Simulation summary

Q: What does r²SCAN on r²SCAN+rVV10 geometries give for a surface Hf atom (bonded to 6 O, and to Cl of the adsorbate; 1.9 Å below the adsorbate-free surface's top heavy atom; one of 2 alike) beside reacted Si2Cl6 (split into Cl4Si2 (on O) and 2 × Cl (on Hf)) on HfO2(-111) (monoclinic, hydroxylated, 2.3 terminal OH + 2.3 bridging OH + 2.3 H2O per nm²) (coverage 0.76 per nm²) (remark: other products may be lower)?
A: The ground-state partial charge on Hf from Bader analysis is 2.65 e, the net Bader charge of the core-ionized hafnium atom, core-hole charge included is 2.78 e and the max–min spread in initial-state Hf 4f7/2 chemical shifts among like atoms is 0.20 eV.

Q: What does RPBE//rev-vdW-DF2 give for chd adsorbed on Ru(0001) precovered with 11.8 F per nm² (1.02 nm² cell, chd: 1,3-cyclohexadiene) (remark: the same calculation in rev-vdW-DF2 missed its lab check on clean surfaces; includes a transfer of charge that depends on the cell, and is probably overstated)?
A: The Ead (negative = bound) is -0.44 eV.

Task: estimate the PBEsol + harmonic transition-state theory on rescaled r²SCAN geometries and vibrations result for migration of the fluorine interstitial in zirconium (Zr) (P6_3/mmc) (in the fastest direction, nearly isotropic, under 1 bar of F2, as if the solution stayed dilute and no compound formed) (remark: not checked against measurements; beyond the dilute limit, so only a formal value).
Answer: common logarithm of the permeability coefficient in atoms per metre per second at 100 °C 52.3, common logarithm of the permeability coefficient in atoms per metre per second at 400 °C 37.1 and common logarithm of the permeability coefficient in atoms per metre per second at 800 °C 30.1

Task: estimate the r²SCAN+rVV10 result for HfO2:Ce (Pca2₁, Ce on 6.25% of cation sites) ((001) film at +3% biaxial strain, one quasi-random Hf30Ce2O64 cell, uniform polarization reversal with the polar and spacer layers swapping roles).
Answer: average anion displacement during polarization switching, measured against the cations 0.479 angstrom and path-averaged dynamical charge of the anion -1.80 e

Q: What does LC-ωPBE-D3(BJ)/SMD//B3LYP-D4 give for the breaking of the In-O bond in a cluster model of In2O3, In(OH)2(H2O)-OIn(OH)2(H2O), on reaction with H2PO4⁻ in the aqueous phase (3 further explicit waters, etchant at 1 mol/L, a path on which the metal first binds the new group) (remark: this method missed its lab check; the metal has fewer neighbors than in many solids, so may react far more easily than its film; the metal may hold too few waters; ωB97M-V's barriers on metals are below measured ones; forms with a further bridge, which can be much lower, were left out)?
A: The log10 of the reaction rate per bond in 1/s from the Eyring equation at 25 °C with 1 M etchant is 5.2.

Q: What does HSE06 hybrid DFT give for C on Si's site next to Cl on C's site in 4H-SiC (P63mc) (4H polytype, charge +2, spin 1/2, on the hexagonal site of Si and the quasi-cubic site of C, about Cs symmetry, nucleus: Si with 4 C at 1.90 to 1.98 Å, 3.2 Å from the atom with the most spin) (remark: the isotropic part lacks core polarization)?
A: The ²⁹Si HFC Axx (principal value of smallest magnitude) is -110 MHz, the median-magnitude eigenvalue of A(²⁹Si) is -110 MHz and the ²⁹Si A-tensor eigenvalue of greatest magnitude is -128 MHz.

Q: What does LAK on r²SCAN geometries give for an O atom (bonded to 2 Ga and 1 Zn; 2.86 Å from the defect) at an O vacancy (charge +2; the missing O was bonded to 2 In and 1 Ga; nearest metals Ga at 2.1 Å, In at 2.3 Å, In at 3.2 Å, In at 3.2 Å and Zn at 4.0 Å) in low-density a-InGaZnO4 model with ρ = 4.75 g·cm⁻³ (remark: such values missed their lab check; a learned potential made the glass; includes a lasting rearrangement of the glass)?
A: The ¹⁷O quadrupolar coupling constant C_Q is 4.73 MHz.

Task: estimate the HSE06 ΔSCF on r²SCAN geometries result for a Ga atom (neighbours O at 1.80, 1.83 and 1.89 Å; H at 1.65 Å; nearest metal Zn at 3.11 Å; 1.65 Å from the defect) at an O vacancy holding one H (charge -1; as H on metal; the missing O was bonded to 2 Ga and 2 Zn; nearest metals Ga at 1.7 Å, Zn at 2.1 Å, Ga at 2.3 Å, Zn at 2.4 Å and Zn at 2.8 Å) in amorphous Ga-Zn-O with Ga:Zn = 1:1 (remark: not checked against measurements; a learned potential made the glass; it may ionize in a larger cell; metals trap two of the electrons; without the cell's charged background, about 0.2 eV higher per unit of positive charge).
Answer: gallium 2p core-level binding energy minus its mean value in the film without defects -0.21 eV

Q: What does r2SCAN meta-GGA give for Cd-site Al at a perfect (undissociated) screw dislocation in cadmium telluride (CdTe) (F-43m) (Burgers vector 1/2⟨110⟩, line along ⟨110⟩, core structure: shuffle set, in the middle of a six-membered ring, one defect per 18.5 Å of line) (remark: this method missed its lab check in Si)?
A: The Eb to the dislocation (q = +1, Eb > 0 attractive) is 0.08 eV.

Task: estimate the LAK on r²SCAN geometries result for an In atom (bonded to 4 O; 3.24 Å from the defect) at an O vacancy (charge +2; the missing O was bonded to 3 In; nearest metals In at 2.3 Å, In at 2.5 Å, In at 2.8 Å, In at 3.2 Å and In at 3.2 Å) in amorphous In-Zn-O with In:Zn = 5:1 (remark: such values missed their lab check, which had only other elements; a learned potential made the glass).
Answer: ¹¹⁵In nuclear quadrupole coupling constant (C_Q) 256 MHz

Task: estimate the r2SCAN meta-GGA result for an O atom (bonded to 1 In and 3 Zn at 1.95 to 2.09 Å) in amorphous In-Zn oxide (In:Zn = 1:3) (defect-free, quenched sample 7) (remark: such values missed their lab check; a learned potential made the glass).
Answer: ¹⁷O quadrupolar coupling constant C_Q 2.16 MHz and electric-field-gradient (EFG) asymmetry η 0.58

Task: estimate the HSE06 hybrid DFT result for Ca on Ga's site in β-Ga2O3 (C2/m) (charge 0, spin 1/2, on the Ga site with 6 O at a mean 2.00 Å, about C1 symmetry, nucleus: O with 2 Ga at 1.91 to 2.07 Å and 1 Ca at 2.32 Å, with the most spin).
Answer: a_iso(¹⁷O) -54.6 MHz, ¹⁷O dipolar hyperfine coupling T (A∥ = a_iso + 2T) -126 MHz, ¹⁷O quadrupolar coupling constant CQ -14.2 MHz, EFG asymmetry (Vxx − Vyy)/Vzz 0.57, ∫(ρ↑ − ρ↓) dV over the atom's Voronoi cell 0.855 electrons and l = 0 projected spin population in the atom's PAW sphere 0.013 electrons